crystal; space group; case; theory; remark; result
SrMg2Ag2Sn2; R-3m; -; DFT (PBEsol); -; "mean density of states in a window of roughly ±0.2 eV centred on EF 0.249 states/eV per atom; VRH shear modulus G 26.67 GPa; Hill Young's modulus EH 67.77 GPa; elastic tensor component C11 114.6 GPa; elastic tensor component C12 34.85 GPa; elastic tensor component C13 21.31 GPa"
TlFeSe2; C2/m; -; DFT (PBEsol); "not the ground state; doubtful"; mean density of states in a window of roughly ±0.2 eV centred on EF 0.600 states/eV per atom
MgLaAu2Zn2; P-3m1; (10-10)-oriented surface, 3.9-Å-thick slab; DFT (PBEsol); -; mean density of states in a window of roughly ±0.2 eV centred on EF 0.614 states/eV per atom
Sc3SeS2; Immm; (001)-oriented surface, 22.2-Å-thick slab; HSE06 hybrid DFT; -; mean density of states in a window of roughly ±0.2 eV centred on EF 0.498 states/eV per atom